{"formula": "Ti2MnCo", "sg": "P4/mmm", "xc": "PBEsol", "elastic stiffness constant C13 [GPa]": 112.0, "elastic stiffness constant C33 [GPa]": 366.1, "elastic stiffness constant C44 [GPa]": 61.33, "Poisson's ratio (Hill)": 0.319, "longitudinal sound velocity v_l (polycrystalline) [km/s]": 6.678, "polycrystalline shear wave velocity [km/s]": 3.443}
{"formula": "AlNbN2", "sg": "R-3m", "case": "(11-20) surface, 4.3 Å film", "xc": "LDA", "specific surface energy [J/m²]": 3.17}
{"formula": "B4 MgS", "xc": "PET-MAD-S 1.6 (machine-learned potential)", "Voigt–Reuss–Hill shear modulus [GPa]": 19.71, "VRH Young's modulus [GPa]": 53.09, "elastic stiffness constant C11 [GPa]": 87.36, "elastic stiffness constant C12 [GPa]": 47.64, "elastic stiffness constant C13 [GPa]": 41.30, "elastic stiffness constant C33 [GPa]": 84.98}
{"formula": "Al2Ga4N5P", "sg": "#156", "xc": "PET-MAD-S 1.6 (machine-learned potential)", "formation energy [eV/atom]": -0.82}
{"formula": "ordered CdTe0.75Se0.25", "sg": "#215", "case": "P at the Se position, on 1 of 4 sublattice sites", "xc": "PBEsol", "substitution energy [eV]": 1.70}
{"formula": "(110) zinc-blende CdS surface", "case": "8.3 Å thick", "xc": "HSEsol", "ionization energy [eV]": 6.71, "experiment": "CdS (phase not stated): ionisation energy 6.7 eV (single crystal, (110) face, 1x1 surface)"}
{"formula": "In2PSb", "sg": "R3m", "case": "(11-20) surface, 6.6 Å film", "xc": "PBEsol", "ionization energy [eV]": 4.87}
{"formula": "GeSSe", "case": "atomically thin sheet", "xc": "rSCAN", "remark": "doubtful", "electron affinity [eV]": 5.52}
{"formula": "Al4As3P", "sg": "P-43m", "xc": "PBEsol+D3(BJ)", "hole conductivity effective mass (directional harmonic mean) [m0]": 0.264, "Voigt–Reuss–Hill shear modulus [GPa]": 41.07, "VRH Young's modulus [GPa]": 105.3, "highest zone-center phonon frequency of the computed cell [1/cm]": 410.1, "energy of mixing ΔE_mix (reference states: AlP and AlAs, both in space group F-43m) [meV/atom]": 4.589, "Poisson's ratio (Hill)": 0.281}
{"formula": "ZrHfN2O", "sg": "#8", "case": "neutral vacant N site (site 4 of 6), 30-site supercell, all Δμ = 0 relative to the elemental phases", "xc": "TPSS", "remark": "doubtful: it includes the strain energy of another functional's geometry", "formation energy E_f [eV]": 3.58}
{"formula": "(100) AlLaO3 surface", "sg": "#140", "case": "5.4 Å thick", "xc": "LDA", "electron affinity [eV]": 2.42}
{"formula": "MgSiO3", "case": "film, in (001) orientation,, thickness ≈ 7 Å, S substituted for the outermost O", "xc": "PBE", "ionization energy [eV]": 6.00}